Computed values

Calculations on the etch step (*O)SiF3 + H(g) → *O• + SiHF3(g) (H• breaking the last Si-O back bond, from the Si side; once the site has reacted with 1 HF) on α-quartz SiO2(0001) with a silanol number of 9.7 OH/nm² (all geminal) (1.44 nm² cell) with rev-vdW-DF2//r2SCAN+rVV10 (remark: not checked against measurements) yield an energy of adsorption before reaction (negative = favourable) of -0.05 eV, a reaction energy from separated reactants to separated products of 1.71 eV, a ΔE (separated reactants → adsorbed products) of 1.35 eV and an energy required to desorb the volatile reaction product of 0.36 eV.